r2SCAN meta-GGA predicts that Zr3PdC (Cmcm) has a reflectivity at 450 nm of 40 %, a reflectivity at 550 nm of 54 %, a reflectivity at 633 nm of 55 % and a reflectivity at 650 nm of 55 %.

r2SCAN+rVV10 gives Rb3InOS2 (C2/m) a conduction-band density-of-states effective mass of 0.37 m_0, an effective conduction band density of states (300 K) of 5.6e+18 cm^-3, an energy offset of the second conduction band from the first of 1.86 eV, a valence-band hole effective mass of 5.3 m_0, a m*_DOS,h of 5.3 m_0 and a valence-band effective DOS at 300 K of 3.1e+20 cm^-3.